When Ba2SrIn2O6 (space group I4/mmm) is calculated with r2SCAN meta-GGA, the bulk modulus K is 104 GPa.
We ran r2SCAN meta-GGA on Y2ScZrN4 (space group P2/m) and found that its bare plasma frequency ωpl is 4.96 eV, its RMS Fermi velocity is 9.12 ×10⁵ m/s, its ρ·λ is 18.3 ×10⁻¹⁶ Ω m², its smallest intraband plasma frequency is 4.78 eV, its largest principal plasma frequency is 5.09 eV and its resistivity × MFP along the best axis is 17.7 ×10⁻¹⁶ Ω m².
When PaNaK2Br8 (space group P2/m, monoclinic) is calculated with r²SCAN with spin–orbit coupling, the valence-band spin-splitting energy is 0.00 meV, the VB spin-splitting coefficient α is 0.00 eV Å, the conduction band spin-splitting energy is 0.00 meV and the conduction-band spin-splitting constant α is 0.00 eV Å.
When ZrNa2Rb2Te4 (space group C222, orthorhombic) is calculated with HSE06 hybrid DFT, the computed smallest direct gap is 2.37 eV, the computed energy gap including spin-orbit interaction is 2.33 eV and the computed smallest same-k valence-to-conduction gap with SOC is 2.33 eV.